Calculated properties

DFT-r2SCAN run on monoclinic Ba2GeO2Te2(010) slab (P21/m, #11), 15.9 Å film finished: electron affinity = 3.43 eV
DFT-HSE06 run on wurtzite-derived Mg2SbN3 (Cmc21), (110) surface, 5.1 Å film finished: electron affinity = 3.90 eV
DFT-r2SCAN run on trigonal PbAl2ZrO6(11-20) slab (P-3m1, #164), 3.4 Å film finished: electron affinity = 2.33 eV
DFT-HSE06 run on trigonal Sc3HfC2Sb2(11-20) slab (P3m1, #156), 6.7 Å film finished: electron affinity = 3.44 eV
rVV10 run on monoclinic ScClI2 (C2/m, #12), ultrathin sheet, 1 layer finished: electron affinity = 4.27 eV
DFT-PBEsol run on rhombohedral AgGaTe2(11-20) slab (R3m, #160), 6.7 Å film finished: electron affinity = 4.72 eV
HSEsol run on trigonal CdCo2F6(10-10) slab (P-31m, #162), 4.5 Å film finished: electron affinity = 3.16 eV
HISS run on UB2O6, ultrathin sheet finished: electron affinity = 3.83 eV